Simulation summary

[harmonic transition-state theory on r²SCAN+rVV10//rev-vdW-DF2] bond-breaking step HCHO* → HCO* + H* on oxygen-precovered ruthenium (0001), 11.8 O nm⁻², 1.02 nm² cell (remark: the same calculation in rev-vdW-DF2 missed its lab check on clean surfaces' barriers; the barrier may be too high, as the path starts above the reactants' lowest state; any barrier to entering the layer is left out): log10 of the reactive sticking coefficient at 300 °C, neglecting site blocking by the layer = -2.6